{"formula": "AlB₂N₃", "sg": "P3m1", "case": "(112̄0) biaxial strain, ε_∥ = +2%, ε_⊥ = 0", "xc": "G0W0+BSE", "index of refraction n at a wavelength of 589 nm accounting for electron-hole attraction": 2.216}
{"formula": "Cd₂HgZnSTe₃", "sg": "Amm2", "xc": "HISS", "m_e* [m_0]": 0.13}
{"formula": "zinc telluride", "sg": "P6₄22", "case": "under biaxial strain of -2.4% in the (112̄0) plane", "xc": "GLLB-SC", "calculated bandgap energy [eV]": 0.66, "expt.": "unstrained ZnTe (cubic, F-43m): band gap = 2.28 eV (300 K, direct)"}
{"formula": "CdSnTeO₆", "sg": "P312", "xc": "DD-r2SCANH", "calculated bandgap energy [eV]": 4.43}